First-principles data

Q: What does DFT-HSE06 give for Ba2LaHfO6 (space group C2/m, no. 12)?
A: The D(E) averaged from about 0.4 eV below to about 0.4 eV above E_F is 0.757 states/eV per atom.

Q: What does SOGGA give for Sr3TaTi2O9 (space group P-3m1, no. 164)?
A: The D(E) averaged from about 0.4 eV below to about 0.4 eV above E_F is 0.196 states/eV per atom.

Task: estimate the MS2 result for a neutral Ga-on-Al antisite (10-fold site) in Ca2Ga2Al5 (space group P4/mmm) (36-atom cell).
Answer: D(E) averaged from about 0.4 eV below to about 0.4 eV above E_F 0.322 states/eV per atom

Task: estimate the DFT-r2SCAN result for Mg substituting for Ti in TiRh7 (space group Fm-3m) (1 in 4).
Answer: D(E) averaged from about 0.4 eV below to about 0.4 eV above E_F 0.959 states/eV per atom

Q: What does DFT-HSE06 give for In2AlSb3 (space group Cmc21, no. 36)?
A: The D(E) averaged from about 0.4 eV below to about 0.4 eV above E_F is 0.287 states/eV per atom.

Q: What does rev-vdW-DF2 give for a neutral Nb self-interstitial in HfNbInC (space group P-3m1, no. 164) (32-atom cell)?
A: The D(E) averaged from about 0.4 eV below to about 0.4 eV above E_F is 0.431 states/eV per atom.

Q: What does mBEEF give for WPtAl (space group I-4m2, no. 119)?
A: The D(E) averaged from about 0.4 eV below to about 0.4 eV above E_F is 0.473 states/eV per atom.

Q: What does DFT-r2SCAN give for a neutral vacancy on the Si sublattice (5-fold site) in CeOsSi3 (space group I4mm, no. 107) (25-atom cell)?
A: The D(E) averaged from about 0.4 eV below to about 0.4 eV above E_F is 1.376 states/eV per atom.

Q: What does DFT-r2SCAN give for AgCu2GaS4 (space group Pmn21)?
A: The D(E) averaged from about 0.4 eV below to about 0.4 eV above E_F is 0.649 states/eV per atom.

Task: estimate the DFT-r2SCAN result for a Ta-on-Y substitution in Y2C2Se (space group P-1, no. 2) (1 in 12).
Answer: D(E) averaged from about 0.4 eV below to about 0.4 eV above E_F 0.294 states/eV per atom

Q: What does revTPSS give for a Cd-on-In substitution (site 2 of 2) in Mg12PtIn3 (space group P4/mmm, no. 123) (1 in 6)?
A: The D(E) averaged from about 0.4 eV below to about 0.4 eV above E_F is 0.415 states/eV per atom.

Q: What does DFT-r2SCAN give for a Lu-on-Y substitution in MgY2Cu2 (space group P4/mbm, no. 127) (25% Lu)?
A: The D(E) averaged from about 0.4 eV below to about 0.4 eV above E_F is 0.807 states/eV per atom.

Q: What does DFT-HSE06 give for an Al-on-Ni substitution in Ti2NiB2 (space group P4/mbm, no. 127) (1 in 8)?
A: The D(E) averaged from about 0.4 eV below to about 0.4 eV above E_F is 0.320 states/eV per atom.

Q: What does WC give for TaNb3Se3S3 (space group Pm, no. 6)?
A: The D(E) averaged from about 0.4 eV below to about 0.4 eV above E_F is 0.470 states/eV per atom.

Task: estimate the DFT-r2SCAN result for Y2FeAl2Ga4 (space group I4/mmm, no. 139).
Answer: D(E) averaged from about 0.4 eV below to about 0.4 eV above E_F 0.363 states/eV per atom, spin polarisation of the electronic states near the Fermi level -30.57 %, VRH shear modulus G 28.44 GPa, Hill Young's modulus E_H 76.87 GPa, largest normal-mode wavenumber at the simulation cell's Brillouin-zone center 342.0 cm^-1 and max. atomic spin moment m_s 2.298 Bohr magnetons

Task: estimate the DFT (LDA) result for a neutral vacancy on the Si sublattice (site 6 of 6) in SnSi3C2Ge2 (space group Pm, no. 6) (32-atom cell).
Answer: D(E) averaged from about 0.4 eV below to about 0.4 eV above E_F 0.144 states/eV per atom

Q: What does r²SCAN+SOC give for a Zr-on-Hf substitution in Hf2V3Rh (space group R-3m, no. 166) (1 in 8) (remark: doubtful: the average over energy may be far from the value at the Fermi level itself, and can even change the other way)?
A: The D(E) averaged from about 0.4 eV below to about 0.4 eV above E_F is 0.814 states/eV per atom.

Task: estimate the DFT (LDA) result for Ni9Ga3BC2 (space group P-3m1, no. 164).
Answer: D(E) averaged from about 0.4 eV below to about 0.4 eV above E_F 0.558 states/eV per atom

Q: What does DFT-r2SCAN give for IrCo2Ga (space group F-43m)?
A: The D(E) averaged from about 0.4 eV below to about 0.4 eV above E_F is 0.721 states/eV per atom, the spin polarisation of the electronic states near the Fermi level is -60.73 % and the max. atomic spin moment m_s is 1.979 Bohr magnetons.

Q: What does DFT (LDA) give for a neutral C interstitial in trigonal BaSi2 (space group P-3m1) (27-atom cell)?
A: The D(E) averaged from about 0.4 eV below to about 0.4 eV above E_F is 0.381 states/eV per atom.

Q: What does OFR2 give for a neutral vacancy on the Ni sublattice (next to 8 Al, 2 Co and 4 Rh) in Rh3CoNi3Al7 (space group P1, no. 1) (28-atom cell)?
A: The D(E) averaged from about 0.4 eV below to about 0.4 eV above E_F is 0.454 states/eV per atom.

Task: estimate the vdW-DF3-opt1 result for a Mo-on-W substitution in HfWSi (space group Pnma, no. 62) (25% Mo).
Answer: D(E) averaged from about 0.4 eV below to about 0.4 eV above E_F 0.419 states/eV per atom

Task: estimate the v2-sregTM result for a neutral interstitial C atom in TiMo6CrN8 (space group P-1, no. 2) (32-atom cell).
Answer: D(E) averaged from about 0.4 eV below to about 0.4 eV above E_F 0.365 states/eV per atom

Task: estimate the DFT (LDA) result for Sc3Cu2Zn3 (space group P-62m, no. 189).
Answer: D(E) averaged from about 0.4 eV below to about 0.4 eV above E_F 0.826 states/eV per atom